- TaMnGaC [P6<sub>3</sub>mc]: DFT (r2SCAN) field gradient Vzz (Ta) 12.1 ×10²¹ V/m², field gradient's asymmetry (Ta) 0.00, quadrupole coupling size (Ta) 924 MHz, highest NQR line (Ta) 198 MHz, field gradient Vzz (Mn) 0.41 ×10²¹ V/m², field gradient's asymmetry (Mn) 0.00
- Ca<sub>2</sub>Ir<sub>4</sub>GeSi<sub>3</sub> [P-4m2]: DFT (r2SCAN) bulk modulus 163 GPa
- PdTeS [P3m1]: r2SCAN+rVV10 volume 20 Å³/atom
- Tl<sub>2</sub>CuPa<sub>2</sub>S<sub>6</sub> [C2/m]: r2SCAN+rVV10 shifted to the HSE06 gap refractive index at 589 nm (at 24° from a) 2.72, refractive index at 589 nm (nearly perpendicular to the ab plane) 2.85, refractive index at 589 nm (at 26° from b) 3.23
- HfGe<sub>2</sub>F<sub>8</sub> [C2/m]: r2SCAN+rVV10 shifted to the HSE06 gap refractive index at long wavelengths 1.64, electronic permittivity 2.69, refractive index at 589 nm 1.66, birefringence at long wavelengths 0.046, birefringence at 589 nm 0.053, Abbe number 41
- La<sub>3</sub>RhGe [Pnma]: DFT (r2SCAN) volume 29 Å³/atom
- Y<sub>5</sub>Sc [Cm]: DFT (r2SCAN) net moment 0.7 μB/atom
- Ag<sub>2</sub>Te [P2<sub>1</sub>2<sub>1</sub>2<sub>1</sub>]: DFT (r2SCAN) sunlight absorbed by an opaque piece 58 %, daylight through a 10 nm film 25 %, width of hyperbolic range 0.00 eV, mean interband ε2 from 800 to 2500 nm 4.1
- C12H9Cl2NO4 [P-1]: r2SCAN+rVV10 nearest neighbours (H–O) 0.99 Å, nearest neighbours (H–N) 1.05 Å, nearest neighbours (C–H) 1.08 Å, nearest neighbours (C–O) 1.22 Å, nearest neighbours (C–N) 1.34 Å, nearest neighbours (C–C) 1.36 Å
- Cr(Se<sub>2</sub>O<sub>5</sub>)(HSeO<sub>3</sub>) [Pnma]: hybrid DFT (HSE06) sizes of the largest moments within atomic spheres (Cr) 2.45 μB
- KAuBr<sub>4</sub> [P2<sub>1</sub>/c]: r2SCAN+rVV10 elastic constant (C44) 5.6 GPa, elastic constant (C55) 3.9 GPa, elastic constant (C66) 7.6 GPa, elastic constant (C15) -1.3 GPa, elastic constant (C25) -1.6 GPa, elastic constant (C35) 2.0 GPa
- La<sub>5</sub>Si<sub>3</sub>O [P6<sub>3</sub>/mcm]: DFT (r2SCAN) states at the Fermi level 0.51 per eV per atom
- SrTl<sub>2</sub>Po<sub>2</sub> [R-3m]: r2SCAN+rVV10 energy of formation -0.8 eV/atom
- Na2LiBi [P63/mmc]: r2SCAN+rVV10 shifted to the HSE06 gap refractive index at 589 nm (across c) 3.73, refractive index at 589 nm (along c) 4.04
- C<sub>6</sub>H<sub>12</sub>Cl<sub>2</sub>MnN<sub>4</sub>O<sub>2</sub> [P2<sub>1</sub>/c]: r2SCAN+rVV10 quadrupole coupling size (O) 8.56 MHz, highest NQR line (O) 2.36 MHz, field gradient Vzz (Cl) 3.70 ×10²¹ V/m², field gradient's asymmetry (Cl) 0.35, quadrupole coupling size (Cl) 7.31 MHz, highest NQR line (Cl) 3.72 MHz
- Rh<sub>2</sub>Sn [Pnma]: DFT (r2SCAN) elastic constant (C44) 80.6 GPa, elastic constant (C55) 53.1 GPa, elastic constant (C66) 69.8 GPa
- CaRhAlSi2 [I-4m2]: DFT (r2SCAN) elastic constant (C11) 181 GPa, elastic constant (C12) 64.5 GPa, elastic constant (C13) 78.5 GPa, elastic constant (C33) 231 GPa, elastic constant (C44) 77.8 GPa, elastic constant (C66) 54.0 GPa
- Ba4Ag [Fdd2]: DFT (r2SCAN) mean Bader basin volume (Ba) 59.3 Å³, mean Bader basin volume (Ag) 55.7 Å³
- Pd<sub>6</sub>PtIn [C2/m]: DFT (r2SCAN) absorption of a small sphere in water (400 to 700 nm) 17 μm²/μm³, absorption of a small sphere in water (700 to 1350 nm) 3.4 μm²/μm³
- FeZr<sub>2</sub>F<sub>11</sub> [Ibam]: r2SCAN+U volume 14 Å³/atom
- YBiTe<sub>3</sub> [P2<sub>1</sub>/m]: r2SCAN+rVV10 shear modulus 15.3 GPa, Young's modulus 38.8 GPa, Poisson ratio 0.27, density 6.29 g/cm³, hydrostatic bulk modulus 27.5 GPa, universal anisotropy index 0.43; vs experiment: YBiTe3 (Bi2Te2S type, R-3m): density 6.7 g/cm³ (X-ray density)
- TiZn<sub>5</sub> [Immm]: DFT (r2SCAN) mean Bader charge (Ti) 1.22 e, mean Bader charge (Zn) -0.24 e
- TlSr<sub>2</sub>TaO<sub>6</sub> [P2<sub>1</sub>/c]: DFT (r2SCAN) field gradient Vzz (Ta) 2.44 ×10²¹ V/m², field gradient's asymmetry (Ta) 0.70, quadrupole coupling size (Ta) 187 MHz, highest NQR line (Ta) 38.0 MHz
- C12H18ClIrO [P-1]: r2SCAN+rVV10 electron mass (at 23° from [11−1]) 5.2 m_e, electron mass (at 20° from [1−1−1]) 11 m_e, electron mass (at 15° from [1−11]) 21 m_e
- La<sub>3</sub>SnSi [Cmmm]: DFT (r2SCAN) resistivity times mean free path along worst axis 48.3 ×10⁻¹⁶ Ω m²
- C32H36FeN4 [P-1]: r2SCAN+rVV10 energy of formation -0.1 eV/atom
- RbNaPtS<sub>2</sub> [Cmc2<sub>1</sub>]: DFT (r2SCAN) electron mass (along a) 0.32 m_e, electron mass (along c) 1.4 m_e, electron mass (along b) 11 m_e
- Sn<sub>4</sub>AsSeS<sub>2</sub> [P2/m]: r2SCAN+rVV10 unscreened plasma energy of free electrons 4.34 eV, least unscreened plasma energy over polarisations 3.98 eV, lowest plasmon 16.05 eV, sunlight absorbed by an opaque piece 43 %, daylight through a 10 nm film 10 %, width of hyperbolic range 0.00 eV
- Cs<sub>3</sub>LiI<sub>4</sub> [Cmcm]: r2SCAN+rVV10 volume 49 Å³/atom
- C<sub>9</sub>H<sub>8</sub>N<sub>2</sub>O<sub>6</sub> [P-1]: r2SCAN+rVV10 theoretical band gap 2.1 eV
- Pt<sub>2</sub>NiIn [I4/mmm]: DFT (r2SCAN) sizes of spin moments (with spin-orbit coupling, Ni) 0.82 μB, net spin moment (with spin-orbit coupling) 0.96 μB per formula unit
- Ta<sub>3</sub>W<sub>2</sub>Mo [Cmmm]: DFT (r2SCAN) interband ε2 (0.5 eV) 31, interband ε2 (0.75 eV) 25, interband ε2 (1 eV) 24, interband ε2 (1.25 eV) 23, interband ε2 (1.5 eV) 24, interband ε2 (2 eV) 15